Calculated properties

Formula & System & Method & Remark & Result \\
\hline
amorphous Al$_{2}$O$_{3}$ surface bearing 7.2 OH groups per nm² & H2O adsorbed on a full inhibitor layer of aniline (bound by aniline + OH* → C6H6N* + H2O; 4.5 per nm²), 1.11 nm² supercell & transition-state theory on rev-vdW-DF2//r2SCAN+rVV10 & r2SCAN+rVV10 missed its lab check on layers' densities and losses; one patch of a glass that a learned potential made; the slab has a lower form & activation energy of non-dissociative desorption at 250 °C (Arrhenius) 0.76 eV; log10[k$_{des}$,mol (s⁻¹)] at 150 °C 7.8; log10[k$_{des}$,mol (s⁻¹)] at 250 °C 9.6; log10[k$_{des}$,mol (s⁻¹)] at 350 °C 10.7; log10[k$_{des}$,mol (s⁻¹)] at 450 °C 11.6 \\
amorphous HfO2 with 6.7 OH per nm² & CF3C2H4SH adsorbed, 1.19 nm² cell & transition-state theory on rev-vdW-DF2//r2SCAN+rVV10 & not checked against measurements; one patch of a glass that a learned potential made & activation energy of non-dissociative desorption at 250 °C (Arrhenius) 0.81 eV; log10[k$_{des}$,mol (s⁻¹)] at 150 °C 9.1; log10[k$_{des}$,mol (s⁻¹)] at 250 °C 10.9; log10[k$_{des}$,mol (s⁻¹)] at 350 °C 12.1; log10[k$_{des}$,mol (s⁻¹)] at 450 °C 13.0 \\
AlN(0001) with 75% of the surface Al atoms bearing NH$_{2}$ and 25% bearing NH$_{3}$ & tetrakis(dimethylamido)molybdenum adsorbed, 1.00 nm² supercell & transition-state theory on r2SCAN+rVV10 & not checked against measurements; the polar slab has an unscreened field & activation energy of non-dissociative desorption at 250 °C (Arrhenius) 0.56 eV; log₁₀ of the Arrhenius prefactor for desorption of the intact molecule, in s⁻¹, at 250 °C 17.4; log10[k$_{des}$,mol (s⁻¹)] at 150 °C 10.7; log10[k$_{des}$,mol (s⁻¹)] at 250 °C 12.0; log10[k$_{des}$,mol (s⁻¹)] at 350 °C 12.8 \\
amorphous Si3N4 with 4.3 NH2 and 4.3 NH per nm² & bis(ethylcyclopentadienyl)ruthenium adsorbed on a full inhibitor layer of butyltrihydroxysilane (bound by Si(nBu)(OH)3 + NH2* → SiC4H11O3* + NH3; 3.4 per nm²), less one molecule per cell,, 1.16 nm² cell & transition-state theory on ωB97M-V//r2SCAN+rVV10 & not checked against measurements; one patch of a glass that a learned potential made; the reference layer relaxed to a lower form; the slab has a lower form; with estimated vibrations & activation energy of non-dissociative desorption at 250 °C (Arrhenius) 1.30 eV; log10[k$_{des}$,mol (s⁻¹)] at 150 °C 2.7; log10[k$_{des}$,mol (s⁻¹)] at 250 °C 5.7; log10[k$_{des}$,mol (s⁻¹)] at 350 °C 7.7 \\
Ru (0001), bare & (cyclopentadienyl)tris(dimethylamido)hafnium adsorbed on a full inhibitor layer of N,N-dimethylaniline (bound by PhNMe2 → C8H10N* + ½ H2; 1.9 per nm²), 1.57 nm² supercell & transition-state theory on r2SCAN+rVV10 & not checked against measurements; with estimated vibrations & activation energy of non-dissociative desorption at 250 °C (Arrhenius) 0.75 eV; log₁₀ of the Arrhenius prefactor for desorption of the intact molecule, in s⁻¹, at 250 °C 19.1; log10[k$_{des}$,mol (s⁻¹)] at 150 °C 10.1; log10[k$_{des}$,mol (s⁻¹)] at 250 °C 11.9; log10[k$_{des}$,mol (s⁻¹)] at 350 °C 13.0 \\
clean TiN(100) & bis(cyclopentadienyl)dihydridomolybdenum adsorbed, 1.16 nm² supercell & transition-state theory on optB88-vdW//r2SCAN+rVV10 & not checked against measurements; crowded by its periodic images; the adsorbed molecule has a nearly broken bond & activation energy of non-dissociative desorption at 250 °C (Arrhenius) 2.02 eV; log10[k$_{des}$,mol (s⁻¹)] at 150 °C -6.2; log10[k$_{des}$,mol (s⁻¹)] at 250 °C -1.5; log10[k$_{des}$,mol (s⁻¹)] at 350 °C 1.6; log10[k$_{des}$,mol (s⁻¹)] at 450 °C 3.8 \\
methylated a-SiO$_{2}$ (SiOCH model) with 2.8 Si-CH$_{3}$ and 1.4 OH per nm² & tricarbonyl(trimethylenemethane)ruthenium adsorbed, 1.45 nm² supercell & transition-state theory on ωB97M-V//r2SCAN+rVV10 & not checked against measurements; one patch of a glass that a learned potential made; the slab may have a lower form & activation energy of non-dissociative desorption at 250 °C (Arrhenius) 0.52 eV; log10[k$_{des}$,mol (s⁻¹)] at 150 °C 11.2; log10[k$_{des}$,mol (s⁻¹)] at 250 °C 12.4 \\
W (110), bare & tetrakis(dimethylamido)titanium adsorbed, 1.13 nm² supercell & transition-state theory on optB88-vdW//r2SCAN+rVV10 & not checked against measurements & activation energy of non-dissociative desorption at 250 °C (Arrhenius) 3.20 eV; log10[k$_{des}$,mol (s⁻¹)] at 150 °C -14.2; log10[k$_{des}$,mol (s⁻¹)] at 250 °C -6.8; log10[k$_{des}$,mol (s⁻¹)] at 350 °C -1.9; log10[k$_{des}$,mol (s⁻¹)] at 450 °C 1.6 \\